C (0001) (P63/mmc) on CaCN2 (01-12) (R-3m); r²SCAN+rVV10 (remark: this method failed a lab check: work of separation); work of separation (WoS) 0.323 J/m^2
In (101) (I4/mmm) on WB2 (10-12) (P63/mmc), lattice match 2; r²SCAN+rVV10; work of separation (WoS) 2.06 J/m^2; shortest nearest-neighbour distance across the interface 2.44 Å; ΔΦ (In relative to WB2) -0.859 eV
MgI2 on InSe; HSE06 with r²SCAN's spin-orbit shift; calculated band gap of InSe 2.39 eV; calculated band gap of MgI2 4.25 eV
PtSi (100) (Pnma) on Cu3AsS4 (010) (Pmn21); r²SCAN+rVV10; shortest nearest-neighbour distance across the interface 2.15 Å; potential step due to the interface dipole -0.307 eV
InSb (110) (F-43m) on MgO (100) (Fm-3m), lattice match 2; r²SCAN+rVV10; work of separation (WoS) 0.257 J/m^2; shortest nearest-neighbour distance across the interface 3.30 Å; potential step due to the interface dipole 0.380 eV
ZrSe3 on GaS; r²SCAN+rVV10 with HSE06 band edges; conduction-band offset (ZrSe3 minus GaS) -1.03 eV
CsCl (110) (Pm-3m) grown on MgAl2O4 (110) (Fd-3m); r²SCAN+rVV10 with HSE06 band edges; valence-band offset (CsCl minus MgAl2O4) -0.0306 eV; conduction-band offset (CsCl minus MgAl2O4) -0.712 eV
ZnO–Mg0.125Cd0.125Zn0.75O heterointerface, coherently strained to (10−10)-oriented GaN; HSE06 + spin-orbit coupling; conduction-band offset (Mg0.125Cd0.125Zn0.75O minus ZnO) -0.107 eV; calculated band gap of ZnO 2.47 eV; calculated band gap of Mg0.125Cd0.125Zn0.75O 2.41 eV
Fm-3m Al(100) on I-4 ZnGa2Te4(100); r²SCAN+rVV10 (remark: this method failed a lab check: work of separation); work of separation (WoS) 0.456 J/m^2
Al2O3 (100) (β-gallia structure) with an Al (001) overlayer; r²SCAN+rVV10 (remark: this method failed a lab check: a work of adhesion's change between two substrates); interfacial cleavage energy 0.310 J/m^2; adhesion energy W_ad (capped at twice the metal's surface energy) 0.308 J/m^2; contact angle 138 degrees; vs measured: Al on Al2O3: work of adhesion 0.95 J/m² (liquid metal, at metal's melting point)
YSc3O6 (Ia-3), partner: Ag(001); r2SCAN meta-GGA; W_adh with Ag(001) (DFT, r²SCAN) 0.60 J/m^2; W_ad/W_coh with Ag(001) (r2SCAN) 0.30; specific interfacial energy in contact with silver (001) using the r2SCAN functional 1.47 J/m^2
PtSn2 (110) (Fm-3m)/Sc2Si2O7 (010) (C2/m) stack; r²SCAN+rVV10 with HSE06 band edges (remark: this method failed a lab check: a barrier's change between two metals on one substrate); n-type SBH 2.71 eV; p-type SBH 3.68 eV
NiSi2 (111) (Fm-3m) on WC (10-11) (P-6m2), lattice match 2; r²SCAN+rVV10; work of separation (WoS) 3.19 J/m^2; shortest nearest-neighbour distance across the interface 1.96 Å; ΔΦ (NiSi2 relative to WC) 0.405 eV
Ag (111) (Fm-3m)/CaP (10-10) (P-62m) stack; r²SCAN+rVV10 with HSE06 band edges (remark: this method failed a lab check: a barrier's change between two metals on one substrate); n-type SBH 0.346 eV; p-type SBH 0.680 eV
KBr (100) (Fm-3m) on GaF3 (10-14) (R-3c); r²SCAN+rVV10; work of separation (WoS) 0.466 J/m^2; shortest nearest-neighbour distance across the interface 2.47 Å; potential step due to the interface dipole -3.36 eV
Cr3FeAs4 (P2/m), (011) surface; r2SCAN meta-GGA; surface energy γ 1.21 J/m^2
Pnma SrTa2O6(101) on P-421m BaSe3(100); r²SCAN+rVV10; work of separation (WoS) 0.839 J/m^2; shortest nearest-neighbour distance across the interface 2.61 Å; potential step due to the interface dipole -1.61 eV
PdTe (10-10) (P63/mmc) on LaSeF (10-12) (P63/mmc); r²SCAN+rVV10 (remark: this method failed a lab check: work of separation); work of separation (WoS) 0.643 J/m^2
ZnSe (100) (F-43m) on BiOBr (001) (P4/nmm); r²SCAN+rVV10; work of separation (WoS) 0.383 J/m^2; shortest nearest-neighbour distance across the interface 3.02 Å; potential step due to the interface dipole 0.480 eV
FeCo (110) (Pm-3m)/SiGe (110) (F-43m) stack; r²SCAN+rVV10 with HSE06 band edges (remark: this method failed a lab check: a barrier's change between two metals on one substrate); n-type SBH 0.553 eV; p-type SBH 0.455 eV
Al0.9Ho0.1O0.91N0.39/GaN gate stack; r²SCAN with hybrid band edges (remark: a learned potential made the glass; this method failed a lab check: barrier for electrons; 4f levels left out); conduction-band offset ΔE_c (Al0.9Ho0.1O0.91N0.39 minus GaN) 2.05 eV
NbAs (101) (I41md) on InGaO3 (10-10) (P63/mmc); r²SCAN+rVV10 (remark: this method failed a lab check: work of separation); work of separation (WoS) 1.52 J/m^2
Ca2Nb2O7 (110) (Fd-3m) grown on Gd2Ti2O7 (110) (Fd-3m); r²SCAN+rVV10 with HSE06 band edges (remark: 4f levels left out); valence-band offset (Ca2Nb2O7 minus Gd2Ti2O7) 1.37 eV; conduction-band offset (Ca2Nb2O7 minus Gd2Ti2O7) -0.192 eV
amorphous SiO2/HfO2 interface modified by an oxide layer of 75 at.% Mg and 25 at.% Cs on a cation basis; r2SCAN meta-GGA (remark: a learned potential made the glass); threshold voltage shift ΔV_th -0.774 V; change in thickness on adding the layer 2.12 Å; energy per cation relative to the crystalline oxide -0.404 eV